r2SCAN+rVV10 gives a (101)-oriented surface of FeLiO4P (Pnma, #62) a depth of the conduction band minimum below the vacuum level in semilocal DFT of 1.80 eV and a semilocal ionization energy of 3.14 eV.